Computed values

With GFN1-xTB (tight binding), we obtain for GeSi5N8 in Pm (-4.5% biaxial strain in the (001) plane) an energy relative to the unstrained cell of 49.29 meV/atom and a mean in-plane stress, positive in tension of -15.66 GPa.
Calculations on BaSr₂Ti₃O₉ in P4/mmm ((001) in-plane biaxial strain of -0.8%) with rigid-ion Morse (force field) yield an energy relative to the unstrained cell of 1.193 meV/atom and a mean in-plane stress, positive in tension of -2.001 GPa.